CdI2-type SiS2 (P-3m1), +3% biaxial strain in the (0001) plane, other dimensions held
functional: HSE06+D3
calculated smallest direct gap: 2.820 eV
energy relative to the unstrained cell: 24.49 meV/atom
mean in-plane stress, positive in tension: 6.759 GPa

orthorhombic NaBF4
functional: r²SCAN-L
calculated smallest direct gap: 8.909 eV

LaCu2InO4 (P-3m1, no. 164), biaxially strained by +3% in the (0001) plane
functional: vdW-DF-C09
remark: doubtful: the gap is so narrow that the bands may be crossed or inverted
calculated smallest direct gap: 0.236 eV

KInO2 (P63/mmc, no. 194), biaxially strained by -1% in the (11-20) plane
functional: DFT (r2SCAN)
calculated smallest direct gap: 2.978 eV